Computed values

Calculations on the aqueous conversion of [Y(C6H4O2)2(H2O)4]⁻ (square antiprismatic, singlet, ligand bound by 4 phenolic O) to [Y(C6H4O2)2(H2O)5]⁻ (dodecahedral, singlet, ligand bound by 3 phenolic O) (balanced by liquid water; ligand, in any protonation state: catecholate) with PBE0-D3(BJ)/SMD//B3LYP-D4 with no outer waters (remark: not checked against measurements) yield a standard Gibbs free energy change at 25 °C of 12.7 kJ/mol.
With ωB97M-V/SMD//B3LYP-D4 with no outer waters, we obtain for the aqueous conversion of [Ba(C2O4)(OH)(H2O)6]⁻ (distorted dodecahedral, singlet, ligand bound by 1 carboxyl O) to [Ba(C2O4)(OH)(H2O)5]⁻ (capped trigonal prismatic, singlet, ligand bound by 1 carboxyl O) (balanced by liquid water; ligand, in any protonation state: oxalate) (remark: not checked against measurements) a standard Gibbs free energy change at 25 °C of -4.8 kJ/mol.